ZrTi5Zn6 (space group Immm) / r²SCAN / principal EFG component Vzz at the Zr site -1.61 ×10²¹ V/m² / η of the EFG at Zr 0.59 / magnitude of the Zr quadrupole coupling constant 6.84 MHz / position of the highest-frequency peak in the zirconium NQR spectrum 1.94 MHz
Zr-W-Ir compound ZrWIr₆ (space group P6̄m2) / r²SCAN (remark: metallic, and in good metals electrons carry most of the heat) / electronic part of the thermal conductivity at 300 K derived from the electrical resistivity via the W–F law 66 W m⁻¹ K⁻¹ / B/G 1.74 / longitudinal speed of sound 5.43 km/s / shear-wave speed cs 3.10 km/s / average acoustic velocity 3.44 km/s / θ_Debye 416 K / minimum lattice thermal conductivity κ_min 1.1 W m⁻¹ K⁻¹
ZrSn2Se4 (space group Pbam) / HSE / computed min. direct gap 1.06 eV / computed Eg (with SOC) 0.99 eV / computed smallest direct gap including spin–orbit coupling (SOC) 1.03 eV
Sr-Cu-Ga compound SrCu₄Ga₄ (space group I4/m) / r²SCAN / stiffness matrix element C16 12.4 GPa
barium rhodium phosphide BaRhP (space group Cmce) / r²SCAN / free-carrier plasma energy without interband screening 2.39 eV / smallest principal value of unscreened ħω_p 1.61 eV / energy of the lowest-lying plasmon 11.58 eV / plasmonic quality factor −ε1/ε2 at 633 nm 0.12 / percentage of solar radiation absorbed by an opaque slab 57 % / luminous transmittance T_lum for a 10 nm thin film 45 %
scandium cobalt nickel carbide ScCo₂NiC (space group P4/mmm) / r²SCAN / minimum Ni–C interatomic distance 1.91 Å / minimum Co–C interatomic distance 1.93 Å / minimum Sc–Co interatomic distance 2.72 Å
C₆H₁₈O₆P₃RuS₆ (space group C2/c) / r²SCAN+rVV10 / saturation magnetisation μ_0M_s 0.025 T
LuBiCd2O6 (space group R-3) / r²SCAN / average net Bader charge per Lu atom 2.24 e / average net Bader charge per Bi atom 2.64 e / average net Bader charge per Cd atom 1.29 e / average net Bader charge per O atom -1.24 e
calcium yttrium sulfide Ca₄Y₃S₈ (space group C2/m) / r²SCAN / average net Bader charge per Ca atom 1.49 e / average net Bader charge per Y atom 1.96 e / average net Bader charge per S atom -1.48 e
magnesium nickel oxide MgNiO₂ (space group I4₁/amd) / HSE / computed min. direct gap 5.25 eV
Tl₂Po₃ (space group C2/c) / r²SCAN+rVV10 / computed min. direct gap 0.36 eV / computed Eg (with SOC) 0.00 eV
Sc-Mg-Zr compound Sc₁₄MgZr (space group Amm2) / r²SCAN / ρλ along the worst axis 70.6 ×10⁻¹⁶ Ω m² / transport spin polarization Pt 30 %
iron cobalt phosphide FeCoP₂ (space group P2₁/m) / r²SCAN / minimum Fe–P interatomic distance 2.18 Å / minimum Co–P interatomic distance 2.21 Å
Cu₃MnSe₂S₂ (space group C2) / r²SCAN / ωp 3.72 eV / rms electron group velocity at EF 4.60 ×10⁵ m/s / figure of merit ρ0λ 17.6 ×10⁻¹⁶ Ω m² / smallest intraband plasma frequency 3.68 eV / Drude plasma energy (maximum over directions) 3.75 eV / resistivity × MFP along the best axis 17.1 ×10⁻¹⁶ Ω m²
lithium holmium bismuth antimonide Li₃HoBiSb (space group P3m1) / r²SCAN / density of states at the Fermi energy including spin-orbit interaction 0.04 per eV per atom
lanthanum americium oxide La₃AmO₇ (space group Cmcm) / r²SCAN / occupation n_5d per La atom 1.1 / band center ε_5d − E_VBM of occupied La states -2.61 eV / occupation n_4f per La atom 0.2 / band center ε_4f − E_VBM of occupied La states -1.59 eV / occupation n_6d per Am atom 1.4 / band center ε_6d − E_VBM of occupied Am states -3.44 eV
strontium yttrium gallium sulfide Sr₂YGaS₅ (space group Cmc2₁) / r²SCAN shifted to the HSE06 gap / long-wavelength index of refraction 2.26 / high-frequency dielectric constant ε∞ 5.11 / n(589 nm) 2.36 / optical anisotropy Δn in the long-wavelength limit 0.054 / Δn(589 nm) 0.067 / constringence 16
C12H2AgCl2N4 (space group P2/c) / r²SCAN+rVV10 / luminous transmittance T_lum for a 10 nm thin film 94 % / energy width ΔE of the hyperbolic window 0.43 eV / mean imaginary part of the interband dielectric function from 800 to 2500 nm 4.8
V-W-Ir compound VWIr₃ (space group P1̄) / r²SCAN / ε2 at 3 eV excluding the intraband (Drude) term 27 / ε2 at 5 eV excluding the intraband (Drude) term 12
NaPr(SeO₄)₂ (space group P1̄) / r²SCAN / atomic volume 14.3 Å^3/atom
ordered Cs₀.₆Na₀.₄I (space group Immm) / r²SCAN+rVV10 shifted to the HSE06 gap / long-wavelength index of refraction 1.80 / high-frequency dielectric constant ε∞ 3.24 / n(589 nm) 1.84 / optical anisotropy Δn in the long-wavelength limit 0.009 / Δn(589 nm) 0.010 / constringence 26
praseodymium chromium germanide PrCrGe₃ (space group P6₃/mmc) / r²SCAN / average net Bader charge per Pr atom 1.55 e / average net Bader charge per Cr atom 0.69 e / average net Bader charge per Ge atom -0.75 e
thallium zirconium sulfide Tl₂ZrS₃ (space group P2₁/m) / r²SCAN+rVV10 / valence-band separation Ev1 − Ev2 0.43 eV
potassium cadmium zirconium sulfide K₂CdZr₃S₈ (space group R3m) / r²SCAN+rVV10 shifted to the HSE06 gap / real part of the refractive index at 589 nm with the electric field perpendicular to c 3.03 / refractive index along the c axis at 589 nm 2.33
Ta-Mo-Pt compound Ta₄Mo₃Pt (space group Pmmm) / r²SCAN / mean imaginary part of the interband dielectric function from 800 to 2500 nm 45
barium lutetium molybdenum oxide Ba₃Lu₂MoO₉ (space group P3̄m1) / r²SCAN / principal EFG component Vzz at the Lu site 0.086 ×10²¹ V/m² / η of the EFG at Lu 0.00 / magnitude of the Lu quadrupole coupling constant 7.27 MHz / position of the highest-frequency peak in the lutetium NQR spectrum 1.56 MHz / principal EFG component Vzz at the Mo site 1.45 ×10²¹ V/m² / η of the EFG at Mo 0.00
Zr₂NiGeSi (space group C2/m) / r²SCAN / ρλ along the worst axis 24.3 ×10⁻¹⁶ Ω m²
MnH₁₀C₈O₁₂ (space group P1̄) / r²SCAN+U+rVV10 / bandgap pressure coefficient αP -226 meV/GPa / computed V(dE_g/dV) 5.08 eV / d ln M/d ln V 0.00 / modulus of hydrostatic compression 22.5 GPa
gold indium arsenide AuInAs₂ (space group C2/m) / r²SCAN / modulus of rigidity (G) 28.9 GPa / Young's modulus of elasticity 74.6 GPa / Poisson's coefficient ν 0.29 / mass density 8.57 g/cc / modulus of hydrostatic compression 55.5 GPa / universal anisotropic index 1.6
potassium beryllium oxide K₄BeO₃ (space group P1̄) / r²SCAN / distance to the convex hull 0.0 meV per atom / E_coh per atom 3.68 eV per atom / mass density 2.51 g/cc
Zr-Au-Ga compound Zr₂AuGa₃ (space group Cm) / r²SCAN / stiffness matrix element C46 -0.7 GPa
Cm5Tc2O12 (space group C2/m) / r²SCAN / average Bader charge of Cm 2.13 e / average net Bader charge per Tc atom 2.11 e / average net Bader charge per O atom -1.24 e